Calculated properties

InTi<sub>3</sub>Se<sub>6</sub> (R-3)
functional: r²SCAN+rVV10
avg. Bader vol. (In): 30.9 Å^3
avg. Bader vol. (Ti): 9.7 Å^3
avg. Bader vol. (Se): 31.2 Å^3

Ca<sub>6</sub>Mg<sub>3</sub>In (P2<sub>1</sub>/m)
functional: r²SCAN
avg. Bader vol. (Ca): 19.1 Å^3
avg. Bader vol. (Mg): 50.2 Å^3
avg. Bader vol. (In): 60.1 Å^3

LaIr2Sb2 (P4/nmm)
functional: r²SCAN
avg. Bader vol. (La): 22.0 Å^3
avg. Bader vol. (Ir): 23.6 Å^3
avg. Bader vol. (Sb): 20.2 Å^3

Nb<sub>4</sub>Mn<sub>5</sub>Al (P4/mmm)
functional: r²SCAN
avg. Bader vol. (Nb): 14.8 Å^3
avg. Bader vol. (Mn): 14.7 Å^3
avg. Bader vol. (Al): 13.3 Å^3

CsBiGeS<sub>4</sub> (P2<sub>1</sub>/c)
functional: r²SCAN+rVV10
avg. Bader vol. (Cs): 38.5 Å^3
avg. Bader vol. (Bi): 22.1 Å^3
avg. Bader vol. (Ge): 12.2 Å^3
avg. Bader vol. (S): 31.3 Å^3

HgGa<sub>2</sub>Se<sub>3</sub>S (P1)
functional: r²SCAN+rVV10
avg. Bader vol. (Hg): 25.3 Å^3
avg. Bader vol. (Ga): 14.1 Å^3
avg. Bader vol. (Se): 30.6 Å^3
avg. Bader vol. (S): 27.9 Å^3

K2Mn(SO4)2·2H2O (P-1)
functional: r²SCAN+U
avg. Bader vol. (K): 19.2 Å^3
avg. Bader vol. (Mn): 10.2 Å^3
avg. Bader vol. (H): 1.7 Å^3
avg. Bader vol. (S): 3.6 Å^3
avg. Bader vol. (O): 16.3 Å^3

Cs<sub>6</sub>K<sub>3</sub>AlSb<sub>4</sub> (P6<sub>3</sub>/mmc)
functional: r²SCAN+rVV10
avg. Bader vol. (Cs): 41.7 Å^3
avg. Bader vol. (K): 24.1 Å^3
avg. Bader vol. (Al): 15.9 Å^3
avg. Bader vol. (Sb): 63.5 Å^3

Sc<sub>6</sub>Ru<sub>5</sub> (Immm)
functional: r²SCAN
avg. Bader vol. (Sc): 11.2 Å^3
avg. Bader vol. (Ru): 25.5 Å^3

SrMn<sub>2</sub>Si<sub>2</sub> (I4/mmm)
functional: r²SCAN
avg. Bader vol. (Sr): 17.7 Å^3
avg. Bader vol. (Mn): 15.0 Å^3
avg. Bader vol. (Si): 23.7 Å^3

YMnAl<sub>2</sub> (Cmcm)
functional: r²SCAN
avg. Bader vol. (Y): 16.4 Å^3
avg. Bader vol. (Mn): 21.3 Å^3
avg. Bader vol. (Al): 19.9 Å^3

BiSb<sub>7</sub> (Pm)
functional: r²SCAN+rVV10
avg. Bader vol. (Bi): 31.7 Å^3
avg. Bader vol. (Sb): 31.3 Å^3

YPtSi<sub>3</sub> (P2/m)
functional: r²SCAN
avg. Bader vol. (Y): 15.0 Å^3
avg. Bader vol. (Pt): 25.3 Å^3
avg. Bader vol. (Si): 16.5 Å^3

RbTlUBr<sub>6</sub> (P-31c)
functional: r²SCAN+U
avg. Bader vol. (Rb): 30.6 Å^3
avg. Bader vol. (Tl): 34.2 Å^3
avg. Bader vol. (U): 20.3 Å^3
avg. Bader vol. (Br): 43.6 Å^3

La<sub>7</sub>Ir<sub>2</sub>Sn<sub>2</sub> (Imm2)
functional: r²SCAN
avg. Bader vol. (La): 26.7 Å^3
avg. Bader vol. (Ir): 35.5 Å^3
avg. Bader vol. (Sn): 42.6 Å^3

NbAgZn<sub>6</sub> (P4/mmm)
functional: r²SCAN
avg. Bader vol. (Nb): 16.0 Å^3
avg. Bader vol. (Ag): 17.5 Å^3
avg. Bader vol. (Zn): 14.3 Å^3